DFT results

r2SCAN + T-matrix and Boltzmann transport run on monoclinic HfO2 (P21/c), Al on Hf's site, charge +1, no free-carrier scattering, 1e20 defects/cm³, axes a < b < c (remark: this method missed its lab check on dopants that give free carriers; the defect's scattering is probably a little low; the host's anharmonic force constants fit less well than usual) finished: lattice thermal conductivity along the a axis at 300 K = 9.29 W/m·K, lattice contribution to the thermal conductivity along [010] at 300 K = 10.1 W/m·K, lattice contribution to the thermal conductivity normal to both the a and b axes at 300 K = 8.23 W/m·K
HSE06 (partly with r2SCAN force constants) + T-matrix and Boltzmann transport run on 4H-SiC, Ag_Si center, 4H crystal, h site of the Si sublattice, uncharged defects, spin 2S = 3, n_def = 1×10²⁰ cm⁻³ (remark: the same calculation in r2SCAN missed its lab check; leaves out scattering by the defect's spin or reorientation; from a small supercell, whose images affect the defect strongly) finished: phonon thermal conductivity normal to the c-axis at 300 K = 172 W/m·K, lattice thermal conductivity along the c axis at 300 K = 150 W/m·K
PBEsol (partly with r2SCAN force constants) + T-matrix and Boltzmann transport run on AlN, Se_N center, charge state -1, free-carrier scattering neglected, defect concentration 1 × 10²⁰ cm⁻³ (remark: the same calculation in r2SCAN missed its lab check on dopants that give free carriers; the defect's scattering is probably a little low) finished: phonon thermal conductivity normal to the c-axis at 300 K = 103 W/m·K, lattice thermal conductivity along the c axis at 300 K = 101 W/m·K
r2SCAN + T-matrix and Boltzmann transport run on corundum (Al2O3), Cd_Al center, charge state -1, free-carrier scattering neglected, directionally averaged (remark: this method missed its lab check on dopants that give free carriers; the defect's scattering is probably a little low; may not be converged in the phonon mesh) finished: lattice thermal conductivity at 300 K for a defect concentration of 1 × 10¹⁷ cm⁻³ = 39.5 W/m·K, phonon heat conductivity for 1 × 10¹⁸ defects per cubic centimetre at 300 K = 39.2 W/m·K, k_L (300 K, defect conc. 1e19 cm⁻³) = 37.0 W/m·K, κ_latt(300 K) at a defect concentration of 1×10²⁰ cm⁻³ = 28.0 W/m·K, κ_L at 300 K with 1 × 10²¹ defects/cm³ = 13.2 W/m·K
r2SCAN + T-matrix and Boltzmann transport run on AlAs, Ge_As center, q = -1, without phonon-carrier scattering (remark: this method missed its lab check on dopants that give free carriers; the defect's scattering is probably a little low; the change in the bonds probably reaches beyond the atoms calculated) finished: lattice thermal conductivity at 300 K for a defect concentration of 1 × 10¹⁷ cm⁻³ = 100 W/m·K, phonon heat conductivity for 1 × 10¹⁸ defects per cubic centimetre at 300 K = 100 W/m·K, k_L (300 K, defect conc. 1e19 cm⁻³) = 98.0 W/m·K, κ_latt(300 K) at a defect concentration of 1×10²⁰ cm⁻³ = 83.0 W/m·K, κ_L at 300 K with 1 × 10²¹ defects/cm³ = 48.1 W/m·K
HSE06 (partly with r2SCAN force constants) + T-matrix and Boltzmann transport run on monoclinic ZrO2 (P21/c), In on Zr's site, charge -1, no free-carrier scattering, averaged over directions (remark: the same calculation in r2SCAN missed its lab check on dopants that give free carriers; the defect's scattering is probably a little low; the host's anharmonic force constants fit less well than usual) finished: lattice thermal conductivity at 300 K for a defect concentration of 1 × 10¹⁷ cm⁻³ = 11.1 W/m·K, phonon heat conductivity for 1 × 10¹⁸ defects per cubic centimetre at 300 K = 11.1 W/m·K, k_L (300 K, defect conc. 1e19 cm⁻³) = 11.0 W/m·K, κ_latt(300 K) at a defect concentration of 1×10²⁰ cm⁻³ = 10.4 W/m·K, κ_L at 300 K with 1 × 10²¹ defects/cm³ = 7.47 W/m·K
PBEsol (partly with r2SCAN force constants) + T-matrix and Boltzmann transport run on zinc-blende AlP (#216), Ge_Al center, charge state +1, free-carrier scattering neglected, defect concentration 1 × 10²⁰ cm⁻³ (remark: the same calculation in r2SCAN missed its lab check on dopants that give free carriers; the defect's scattering is probably a little low) finished: lattice thermal conductivity at 300 K with defect scattering from force-constant changes only = 75.7 W/m·K
PBEsol (partly with r2SCAN force constants) + T-matrix and Boltzmann transport run on InAs, Sb_In center, charge state +2, free-carrier scattering neglected, defect concentration 1 × 10²⁰ cm⁻³ (remark: the same calculation in r2SCAN missed its lab check on dopants that give free carriers; the host's gap nearly or wholly closes in this functional) finished: lattice thermal conductivity κ_L at 300 K in the mass-only approximation for defect scattering = 20.7 W/m·K
HSE06 (partly with r2SCAN force constants) + T-matrix and Boltzmann transport run on GaN, Er_Ga center, neutral defects at 1e20 cm⁻³ (remark: the same calculation in r2SCAN missed its lab check; from a small supercell, whose images affect the defect strongly) finished: phonon thermal conductivity normal to the c-axis at 300 K = 102 W/m·K, lattice thermal conductivity along the c axis at 300 K = 96.4 W/m·K
HSE06 (partly with r2SCAN force constants) + T-matrix and Boltzmann transport run on ZnO, Hf_Zn center, +2 charge state, 1 × 10²⁰ defects per cm³, excluding scattering by free carriers, isotropic average (remark: the same calculation in r2SCAN missed its lab check on dopants that give free carriers; the change in the bonds probably reaches beyond the atoms calculated) finished: lattice thermal conductivity κ_L at 300 K in the mass-only approximation for defect scattering = 35.1 W/m·K
HSE06 (partly with r2SCAN force constants) + T-matrix and Boltzmann transport run on MgO (Fm-3m), K on Mg's site, charge -1, no free-carrier scattering, 1e20 defects/cm³ (remark: the same calculation in r2SCAN missed its lab check on dopants that give free carriers; the defect's scattering is probably a little low) finished: κ_ph at 300 K for a 20 nm phonon-boundary scattering length = 16.5 W/m·K, κ_ph at 300 K for a 100 nm phonon-boundary scattering length = 25.8 W/m·K, κ_ph at 300 K for a 1000 nm phonon-boundary scattering length = 35.0 W/m·K
r2SCAN + T-matrix and Boltzmann transport run on GaAs, H_As center, neutral, H relaxed off-center, resembling a vacancy-interstitial pair (remark: this method missed its lab check; rough, as an atom is too loosely held to be harmonic) finished: lattice thermal conductivity at 300 K for a defect concentration of 1 × 10¹⁷ cm⁻³ = 42.3 W/m·K, phonon heat conductivity for 1 × 10¹⁸ defects per cubic centimetre at 300 K = 40.0 W/m·K, k_L (300 K, defect conc. 1e19 cm⁻³) = 29.3 W/m·K, κ_latt(300 K) at a defect concentration of 1×10²⁰ cm⁻³ = 12.5 W/m·K, κ_L at 300 K with 1 × 10²¹ defects/cm³ = 3.70 W/m·K
r2SCAN + T-matrix and Boltzmann transport run on InP, Ag_In center, charge state -2, free-carrier scattering neglected, defect concentration 1 × 10²⁰ cm⁻³ (remark: this method missed its lab check on dopants that give free carriers; the defect's scattering is probably a little low; the change in the bonds probably reaches beyond the atoms calculated) finished: κ_ph at 300 K for a 20 nm phonon-boundary scattering length = 3.77 W/m·K, κ_ph at 300 K for a 100 nm phonon-boundary scattering length = 8.55 W/m·K, κ_ph at 300 K for a 1000 nm phonon-boundary scattering length = 18.1 W/m·K
HSE06 (partly with r2SCAN force constants) + T-matrix and Boltzmann transport run on ZnInGaO4 (#160), S_O center, ordered model, O site with 1 Ga and 3 Zn nearest neighbors, neutral defect density 1e20 cm⁻³, isotropic average (remark: the same calculation in r2SCAN missed its lab check; the real, disordered material conducts heat much less well) finished: lattice thermal conductivity κ_L at 300 K in the mass-only approximation for defect scattering = 25.3 W/m·K, lattice thermal conductivity at 300 K with defect scattering from force-constant changes only = 22.5 W/m·K
r2SCAN + T-matrix and Boltzmann transport run on β-Ga2O3 (C2/m), Fe on Ga's site, octahedral Ga site, neutral, 5 unpaired electrons, 1e20 defects/cm³, axes b < c < a (remark: this method missed its lab check; leaves out scattering by the defect's spin or reorientation; the change in the bonds probably reaches beyond the atoms calculated) finished: lattice thermal conductivity along the a axis at 300 K = 14.2 W/m·K, lattice contribution to the thermal conductivity along [010] at 300 K = 23.2 W/m·K, lattice contribution to the thermal conductivity normal to both the a and b axes at 300 K = 18.4 W/m·K
HSE06 (partly with r2SCAN force constants) + T-matrix and Boltzmann transport run on cubic In2O3, Cl_O center, charge state +1, free-carrier scattering neglected, defect concentration 1 × 10²⁰ cm⁻³ (remark: the same calculation in r2SCAN missed its lab check on dopants that give free carriers; the defect's scattering is probably a little low) finished: lattice thermal conductivity at 300 K with defect scattering from force-constant changes only = 11.7 W/m·K
PBEsol (partly with r2SCAN force constants) + T-matrix and Boltzmann transport run on C (Fd-3m), Bi on C's site, charge +1, no free-carrier scattering, 1e20 defects/cm³ (remark: the same calculation in r2SCAN missed its lab check on dopants that give free carriers; from a small supercell, whose images affect the defect strongly) finished: κ_ph at 300 K for a 20 nm phonon-boundary scattering length = 63.2 W/m·K, κ_ph at 300 K for a 100 nm phonon-boundary scattering length = 167 W/m·K, κ_ph at 300 K for a 1000 nm phonon-boundary scattering length = 296 W/m·K
HSE06 (partly with r2SCAN force constants) + T-matrix and Boltzmann transport run on cubic BAs, F_As center, 1E20 defects/cm3, defect charge +1 e, 1 unpaired e⁻, F relaxed away from the ideal site, free-carrier scattering not included (remark: the same calculation in r2SCAN missed its lab check on dopants that give free carriers; leaves out scattering by the defect's spin or reorientation; from a small supercell, whose images affect the defect strongly) finished: lattice thermal conductivity κ_L at 300 K in the mass-only approximation for defect scattering = 253 W/m·K, lattice thermal conductivity at 300 K with defect scattering from force-constant changes only = 89.1 W/m·K
r2SCAN + T-matrix and Boltzmann transport run on Si, N_Si center, neutral charge state, spin S = 1/2, off-site relaxation of nitrogen (remark: this method missed its lab check; leaves out scattering by the defect's spin or reorientation) finished: lattice thermal conductivity at 300 K for a defect concentration of 1 × 10¹⁷ cm⁻³ = 165 W/m·K, phonon heat conductivity for 1 × 10¹⁸ defects per cubic centimetre at 300 K = 162 W/m·K, k_L (300 K, defect conc. 1e19 cm⁻³) = 145 W/m·K, κ_latt(300 K) at a defect concentration of 1×10²⁰ cm⁻³ = 88.7 W/m·K, κ_L at 300 K with 1 × 10²¹ defects/cm³ = 35.4 W/m·K
r2SCAN + T-matrix and Boltzmann transport run on BN (#216), Hf_B center, charge state +1, free-carrier scattering neglected, defect concentration 1 × 10²⁰ cm⁻³ (remark: this method missed its lab check on dopants that give free carriers; the defect's scattering is probably a little low) finished: lattice thermal conductivity at 300 K with defect scattering from force-constant changes only = 310 W/m·K
PBEsol (partly with r2SCAN force constants) + T-matrix and Boltzmann transport run on AlSb, Ni_i center, neutral charge state (remark: the same calculation in r2SCAN missed its lab check) finished: lattice thermal conductivity at 300 K for a defect concentration of 1 × 10¹⁷ cm⁻³ = 40.7 W/m·K, phonon heat conductivity for 1 × 10¹⁸ defects per cubic centimetre at 300 K = 40.3 W/m·K, k_L (300 K, defect conc. 1e19 cm⁻³) = 36.6 W/m·K, κ_latt(300 K) at a defect concentration of 1×10²⁰ cm⁻³ = 23.0 W/m·K, κ_L at 300 K with 1 × 10²¹ defects/cm³ = 9.68 W/m·K
HSE06 (partly with r2SCAN force constants) + T-matrix and Boltzmann transport run on zinc-blende GeSi, Zr_Ge center, ordered cell, q = 0, Zr relaxed off-site, n_def = 1e20 cm⁻³ (remark: the same calculation in r2SCAN missed its lab check; from a small supercell, whose images affect the defect strongly; the real, disordered material conducts heat much less well) finished: lattice thermal conductivity κ_L at 300 K in the mass-only approximation for defect scattering = 119 W/m·K, lattice thermal conductivity at 300 K with defect scattering from force-constant changes only = 45.0 W/m·K